DFT results

Crystal, Space group, Case, Theory, Quadrupole coupling eQVzz/h of ¹¹B [MHz], Net spin on the atom (in its Voronoi cell) [electrons]
BN, #216, "Vac(B)-C(B) associate, charge 0, spin 1, about Cs symmetry, nucleus: B with 4 N at 1.51 to 1.58 Å, 3.04 Å from the atom with the most spin, mean of 2 alike", r²SCAN on HSE06 geometries, -0.50, -0.009